Computed values

## the reaction CH2C(CH)O* → CHC(CH)O* + H* on Ru(10-15)
harmonic transition-state theory on RPBE//rev-vdW-DF2 results
base-10 logarithm of the forward reaction rate constant in s⁻¹ at 200 °C: 4.3
base-10 logarithm of the forward reaction rate constant in s⁻¹ at 300 °C: 5.8
base-10 logarithm of the forward reaction rate constant in s⁻¹ at 400 °C: 6.9
log10(k_rev/s⁻¹) at 300 °C, per site at unit coverages: 6.8